{"compound": "MgCuZn2O4", "space_group": "Cm", "method": "GGA-PBEsol", "volume [Å³/atom]": 12}
{"compound": "InB7N8", "space_group": "Cmm2", "system": "at 8 GPa", "method": "rev-vdW-DF2", "longest B–X distance (X = first-shell neighbor) [Å]": 1.534, "volume change [%]": -12.51}